Calculated properties

TaO(PO4) (Pnma), missing O atom, site 4a at 0 0 0; r2SCAN with HSE06 band edges (remark: further charges may be stable; By its imaginary polar vibration the perfect crystal would distort at 0 K, and these numbers are for the undistorted form); unpaired-electron count n_unp at a net charge of +2: 0.00; unpaired-electron count n_unp at a net charge of +1: 1; unpaired-electron count n_unp at a net charge of 0: 0.00
majindeite (Mg2Mo3O8), Mo interstitial; r2SCAN with HSE06 band edges; unpaired-electron count n_unp at a net charge of +2: 0.00; unpaired-electron count n_unp at a net charge of +1: 1
Ca2ZrO4 (Pbam), Cl on the O site, site 4g at 0.23 0.04 0; r2SCAN with HSE06 band edges (remark: further charges may be stable); unpaired-electron count n_unp at a net charge of +1: 0.00; unpaired-electron count n_unp at a net charge of 0: 1
La2ZnPdO6 (P21/c), Zn-on-La antisite; r2SCAN with HSE06 band edges; unpaired-electron count n_unp at a net charge of +1: 0.00; unpaired-electron count n_unp at a net charge of 0: 1; unpaired-electron count n_unp at a net charge of -1: 0.00
CaSnO3 (Pnma), Ca-on-Sn antisite; r2SCAN with HSE06 band edges (remark: further charges may be stable); unpaired-electron count n_unp at a net charge of +2: 0.00; unpaired-electron count n_unp at a net charge of -1: 1; unpaired-electron count n_unp at a net charge of -2: 0.00
Zn2Sn2AsP3 (C2), As vacancy; r2SCAN with HSE06 band edges; unpaired-electron count n_unp at a net charge of +1: 0.00; unpaired-electron count n_unp at a net charge of 0: 1; unpaired-electron count n_unp at a net charge of -1: 0.00
tetragonal BaTiO3, Si on the O site, site 1b at 0.5 0.5 0.04; r2SCAN with HSE06 band edges (remark: further charges may be stable; By its imaginary polar vibration the perfect crystal would distort at 0 K, and these numbers are for the undistorted form); unpaired-electron count n_unp at a net charge of +4: 0.00; unpaired-electron count n_unp at a net charge of +3: 1; unpaired-electron count n_unp at a net charge of +2: 0.00
Zn2AlO2N (Cmc21), Li on Zn's site; r2SCAN with HSE06 band edges (remark: further charges may be stable); unpaired-electron count n_unp at a net charge of 0: 1; unpaired-electron count n_unp at a net charge of -1: 0.00